Computed values

ScGaSb2S6 (space group No. 6) by r²SCAN (remark: doubtful: it relaxed to a cell whose proportions differ from the given one's by over 8%) → hole mass (harmonic mean over directions) 0.838 m_e, shear modulus (Hill average) 12.54 GPa, Young's modulus (Hill average) 31.43 GPa, Poisson's ratio (Hill average) 0.253, longitudinal speed of sound in a polycrystal 3.291 km/s
InGaS2Se (space group No. 36), -2.25% strain along the [010] axis, no transverse cell relaxation by r2SCAN+D3(BJ) (remark: without LO-TO splitting) → highest zone-center phonon frequency 390 cm⁻¹
GeSnSSe (space group No. 166) by PBEsol → bulk modulus 63 GPa
RbK3Po2 (space group No. 115) by PBEsol (remark: doubtful) → hole mass (harmonic mean over directions) 2.262 m_e
CsY2TlSe4 (space group No. 187), +1% strain along the [0001] axis, no transverse cell relaxation by HSE06+BSE → refractive index at 589 nm with excitons 2.811
TiGe3N4O2 (space group P1) by r²SCAN → calculated band gap 3.30 eV
alpha-yttrium dicarbide, +1% [110] uniaxial strain by r²SCAN → mean transverse strain -0.127 %
B4 magnesium selenide, (11-20) biaxial strain, ε = -0.75% by M06-2X → calculated band gap 5.81 eV [observed: unstrained MgSe (zinc blende, F-43m): band gap = 4.05 eV (300 K)]
YZrIr2Al (space group No. 119), +2.4% [001] uniaxial strain by HSE06 (remark: doubtful) → energy relative to the unstrained cell 4.996 meV/atom
Ru4Al3Sn (space group No. 47) by LAK → density of states within about 0.2 eV of the Fermi level 0.705 states/eV per atom
Hg7S6Se (space group No. 160) by PBEsol → volume 25.8 Å³ per atom
KLiCdSe2 (space group P3m1) by PET-MAD-S 1.6 (machine-learned potential) → volume 26.2 Å³ per atom
CsNa2BN2 (space group No. 139) by r²SCAN (remark: doubtful) → mean electron effective mass 0.58 electron masses
Au5Cu (space group No. 47) by r²SCAN → resistivity at 300 K 3.3 μΩ cm
BaP3 (space group No. 12), (100) biaxial strain, ε = +2% by r²SCAN → calculated smallest direct gap 0.966 eV
PtCd5 (space group No. 65), at the lattice parameters of PtAu5 by HSE06 → calculated band gap 0.00 eV